Calculated properties

HSE06 run on Nb₂Co₃Cu (space group R3̄m), neutral v_Co, 24-atom host supercell, chemical potentials taken from the elemental phases (remark: doubtful: it includes the strain energy of another functional's geometry) finished: E_form = -6.86 eV
HISS run on alpha-lithium azide (010), 11.5 Å thick finished: computed minimum direct energy gap = 5.676 eV
mTASK run on Nb₂Mo₂O₁₁ (space group R3̄m), nanosheet, 1-layer finished: VBM depth below vacuum = 9.17 eV
r²SCAN run on Pd₈CuGe₂ (001) (space group Immm), 17.2 Å thick finished: nearest-neighbor distance averaged over all atoms = 2.558 Å, vertical distance between the film's topmost and bottommost nuclei = 15.63 Å, minimum interatomic distance = 2.471 Å